First-principles data

Compound, Symmetry, Case, Theory, Remark, Result
Ga2SeS2, #109, absolute temperature 300 K, r2SCAN+rVV10, -, lattice thermal conductivity 4.3 W m⁻¹ K⁻¹; lattice thermal conductivity κ_pure of isotopically pure material 4.4 W m⁻¹ K⁻¹; lattice thermal conductivity at a crystallite size of 100 nm 2.1 W m⁻¹ K⁻¹; thermal diffusivity of the lattice 2.8 mm²/s; volumetric heat capacity at constant volume 1.54 MJ/(m³ K); mode-heat-capacity-weighted average anharmonic linewidth as a percentage of frequency 1.3
beta-SeO2, -, electrons in the conduction band, HSE06 + SOC, -, thermopower at 900 K for a doping level of 1e+18 cm⁻³ -772 μV/K; thermopower at 900 K for a doping level of 1e+19 cm⁻³ -574 μV/K; thermopower at 900 K for a doping level of 1e+20 cm⁻³ -376 μV/K; thermopower at 900 K for a doping level of 1e+21 cm⁻³ -190 μV/K
ThPtIn, #189, -, PBEsol + SOC, -, electron-phonon interaction constant λel-ph 0.38; Σλ_ν/λ for the three lowest phonon branches (ν = 1–3) 38 %; Tc 0.00 K; superconducting critical temperature Tc (anisotropic calculation) 0.18 K; renormalized Sommerfeld coefficient γ0(1 + λep) 4.9 mJ/(K² mol of formula units); density of states at the Fermi level for both spins 0.51 per eV per atom
TiS3, #63, -, r2SCAN+rVV10 and r2SCAN, -, effective longitudinal optical phonon frequency 41 meV
BaCaCo2F8, #2, -, r2SCAN+U, without LO-TO splitting, ω_max(Γ) 468 cm^-1
Ba2SrCa3Te6, C2/m, holes, HSE06 + SOC, -, peak thermoelectric power factor per relaxation time at 300 K 5.1 ×10¹⁰ W/(m K² s); peak thermoelectric power factor per relaxation time at 600 K 14 ×10¹⁰ W/(m K² s); peak thermoelectric power factor per relaxation time at 900 K 24 ×10¹⁰ W/(m K² s)
BiZnF5, C2/c, electrons, HSE06 + SOC, -, peak thermoelectric power factor per relaxation time at 300 K 8.3 ×10¹⁰ W/(m K² s); peak thermoelectric power factor per relaxation time at 600 K 17 ×10¹⁰ W/(m K² s); peak thermoelectric power factor per relaxation time at 900 K 20 ×10¹⁰ W/(m K² s)
AgAlSe2, P-4m2, at 300 K, r2SCAN+rVV10, -, lattice thermal conductivity κL in the a direction 1.7 W m⁻¹ K⁻¹; κ_lat (b axis) 1.7 W m⁻¹ K⁻¹; κL along c 0.79 W m⁻¹ K⁻¹
Ba2InGaO5, #74, electrons in the conduction band, HSE06 + SOC, -, thermopower at 600 K for a doping level of 1e+18 cm⁻³ -424 μV/K; thermopower at 600 K for a doping level of 1e+19 cm⁻³ -232 μV/K; thermopower at 600 K for a doping level of 1e+20 cm⁻³ -80 μV/K
Na4TiO4, #2, -, DFT-r2SCAN, -, optical dielectric constant 2.69; vibrational part of the static dielectric constant 3.58; index of refraction 1.64; birefringence δ 0.023; sub-bandgap reflectance 0.059; electronic part of the polarisability (αel) 10.8 Å³ per formula unit
MgGa4O7, #15, valence-band holes, r2SCAN + SOC, -, thermopower at 300 K for a doping level of 1e+18 cm⁻³ 659 μV/K; thermopower at 300 K for a doping level of 1e+19 cm⁻³ 462 μV/K; thermopower at 300 K for a doping level of 1e+20 cm⁻³ 272 μV/K; thermopower at 300 K for a doping level of 1e+21 cm⁻³ 123 μV/K
MnFe3Si8, #123, -, DFT-r2SCAN, -, wavenumber shift per unit pressure of the highest-lying mode 4.0 cm-1/GPa; −∂ln ν/∂ln V for the topmost phonon mode 1.39; lowest mode gamma of vibrations at 50 cm-1 or higher -0.5; K 191 GPa